Compound	Case	Method	Remark	Result
InGaZnO4 in a low-density amorphous state at 5.53 g/cm³	O atom (neighbours Ga at 1.82 Å (which has 4 O), Zn at 2.02 Å (5 O), In at 2.08 Å (5 O); 2.38 Å from the defect) at an O vacancy (charge +2; the missing O was bonded to 1 In and 2 Ga; nearest metals In at 2.3 Å, Ga at 2.5 Å, Zn at 2.9 Å, Ga at 3.1 Å and Ga at 3.5 Å)	LAK on r²SCAN geometries	such values missed their lab check; a learned potential made the glass	C_Q(¹⁷O) 5.28 MHz; asymmetry η_Q of the quadrupole coupling tensor 0.42
amorphous In-Ga-Zn oxide (In:Ga:Zn = 4:2:3)	O atom (bonded to 1 In and 3 Zn at 1.96 to 2.18 Å), defect-free, quenched sample 6	HSE06 on r²SCAN geometries	such values missed their lab check; a learned potential made the glass	C_Q(¹⁷O) 1.40 MHz
amorphous In-Ga-Zn oxide (In:Ga:Zn = 3:1:1)	O atom (bonded to 3 In; 3.20 Å from the defect) at interstitial H (charge -1; as a hydroxyl; nearest metals Ga at 2.3 Å, In at 2.5 Å, In at 2.5 Å, In at 2.8 Å and Ga at 2.9 Å)	r²SCAN	such values missed their lab check; a learned potential made the glass; it may ionize in a larger cell; metals trap two of the electrons, and in HSE06 such forms are almost never as stable as charge +1; includes a lasting rearrangement of the glass	C_Q(¹⁷O) 5.38 MHz; asymmetry η_Q of the quadrupole coupling tensor 0.20
amorphous In-Ga-Zn oxide (In:Ga:Zn = 2:1:1)	O atom (bonded to 3 In; 3.10 Å from the defect) at an O vacancy (charge +2; the missing O was bonded to 2 In and 1 Zn; nearest metals In at 2.5 Å, In at 2.5 Å, Zn at 2.6 Å, Ga at 2.7 Å and Ga at 3.4 Å)	LAK on r²SCAN geometries	such values missed their lab check; a learned potential made the glass	C_Q(¹⁷O) 4.34 MHz